Zr2Fe2Al (Immm), -3% uniaxial strain along [100] by r2SCAN -> unit-cell edge length a 3.957 Å, length of lattice vector b 5.193 Å, lattice parameter c 7.779 Å, density 6.672 g cm⁻³, average distance from each atom to its closest neighbor 2.439 Å, shortest bond length from Al to its first coordination sphere 2.506 Å
NbTa2 (I4/mmm) by PBEsol -> compression modulus 201 GPa
ScGaAl2N4 (Pm) by PBEsol -> electron effective mass 0.27 m_0
KScTe2 (R-3m) by WC -> mean atomic volume 31.6 A^3/atom
Hf3ZrNi2Ga6 (R3m) by PBEsol -> mean atomic volume 15.6 A^3/atom
tetradymite-type Bi2SeTe2 (R-3m), uniaxial strain ε = -1.5% along [1-100] by LDA -> calculated electronic band gap 0.23 eV [lab value: unstrained Bi2SeTe2 (R-3m): band gap 0.29 eV (maximum of Bi2Te3-Bi2Se3 solid solutions, near this composition)]
A15 Nb3Pt (Pm-3n) by vdW-DF3-opt1 (remark: doubtful: it includes the strain energy of another functional's geometry) -> E_f -0.41 eV/atom
Br3IO2W2 (P1) by HISS -> calculated electronic band gap 0.00 eV
LaNaO6Sn2 (R3), at the lattice parameters of NaLaTi2O6 by SevenNet-l3i5 (machine-learned potential) -> lowest optical phonon frequency at Γ (imaginary shown as negative) -28.62 cm^-1
MgScGaS4 (Imma) by HSE06 -> calculated lowest direct bandgap 1.397 eV
BaI10La2Sr (C2) by HSE06 -> calculated electronic band gap 3.23 eV
WO3 (tungsten trioxide) (Pbcm) by HSE06 -> calculated electronic band gap 2.69 eV [lab value: WO3 (phase not stated): band gap 2.8 eV (indirect, approximate)]
Rb2Cd2SSe2 (C2/m) by r2SCAN -> E_f -1.08 eV/atom
Cs4TlI3Cl2 (P1) by r2SCAN -> electron effective mass 1.30 m_0
HfSnTe6Zr (P3m1) by LDA -> E_f -0.59 eV/atom
Sr2Sn4Sb3As (Cm) by AM05 -> E_f -0.48 eV/atom
F5SrTi (C2/c), 6 GPa by r²SCANh -> mean atomic volume 12.5 A^3/atom
B2NP (R3m), +0.75% equibiaxial strain in (0001) by GFN1-xTB (tight binding) -> total energy per atom referenced to zero strain 1.487 meV per atom, mean in-plane normal stress in the tension-positive convention 3.515 GPa
CrIrTa2 (P4/mmm), -1.2% equibiaxial strain in (001) by PET-OMAD-S (machine-learned potential) (remark: without LO-TO splitting) -> highest phonon wavenumber at q = 0 (without LO–TO splitting) 272 cm^-1
HfS3Se7Zr4 (P3m1) by SevenNet-l3i5+D3(BJ) (machine-learned potential) -> mean atomic volume 23.8 A^3/atom
CaNPd (P4/mmm) by PBEsol -> electronic DOS in a window of about ±0.2 eV centered on the Fermi energy 0.500 states/eV per atom, mean Fermi velocity ⟨v_F⟩ 5.049 10⁵ m/s, directionally averaged bare plasma frequency 4.844 eV, ħω_p,ab 1.913 eV, ω_p ∥ c 7.942 eV, orientationally averaged ρλ figure of merit 11.40 10⁻¹⁶ Ω m²
Ca3S4Sr (Cmmm) by r2SCAN -> calculated lowest direct bandgap 2.822 eV
Al3Ga2Rh (Immm) by PBEsol -> calculated electronic band gap 0.00 eV
monoclinic arsenic triselenide (P21/c), +0.75% equibiaxial strain in (010) by HSE06+D3(BJ) -> calculated electronic band gap 2.08 eV [lab value: unstrained As2Se3 (P21/c): band gap 1.8 eV]